Compound & Case & Method & Remark & Energy change on moving the defect from bulk WSi$_2$ to the boundary (negative if energetically favourable) [eV] \\
\hline
diffusion of the pair of substitutional S and a vacancy on Si sites along the (211) twin boundary in C11b WSi2 & - & PBEsol & not checked against measurements & -1.14 \\
diffusion of the interstitial B along the coincidence interface of tetragonal WSi2(110) with Ti-terminated TiN(111) & 4:9 lattice match, 0.2° rotation, strains of 1.2% and 0.4% in TiN & PBEsol & the same calculation in r2SCAN missed its lab check; an idealized interface & -2.13 \\
diffusion of the interstitial N along the coincidence interface of tetragonal WSi2(110) with Si-terminated 3C-SiC(111) & 4:9 lattice match, 0.2° rotation, strains of -1.7% and -2.5% in SiC & RPBE & the same calculation in r2SCAN missed its lab check; an idealized interface & -3.57 \\